Within HSE06, a Hf atom (bonded to 6 O at 1.96 to 2.33 Å; 2.3 Å from the defect's centre; 0.6 Å into the amorphous HfO2 from the interface) at an O vacancy (charge 0; 1.3 Å into the amorphous In2O3 from the interface) in a stack of amorphous HfO2 film on amorphous In2O3 (remark: one small model of the interface) is found to have an intrinsic-atomic-orbital (IAO) charge of Hf (ground state) of 1.49 e.

A Hf atom (bonded to 7 O at 2.03 to 2.30 Å; bonded to the added O; 3.2 Å into the amorphous HfO2 from the interface) at interstitial O (charge -2; 2.7 Å into the amorphous HfO2 from the interface) in a stack of amorphous HfO2 on amorphous In3GaZn2O8 was studied in HSE06 (remark: one small model of the interface; includes a wider rearrangement of the stack; atoms move off their sites), where its intrinsic-atomic-orbital (IAO) charge of Hf (ground state) equals 1.57 e.

Within HSE06 on HSE06+D3(BJ) geometries, a Hf atom (bonded to 6 O at 2.05 to 2.23 Å; 2.4 Å from the defect's centre; 5.6 Å into the amorphous HfO2 from the interface) at an O vacancy (charge +2; 6.2 Å into the amorphous HfO2 from the interface) in a stack of amorphous HfO2/monolayer WS2 stack (remark: one small model of the interface; includes a wider rearrangement of the stack) is found to have an intrinsic-atomic-orbital (IAO) charge of Hf (ground state) of 1.60 e.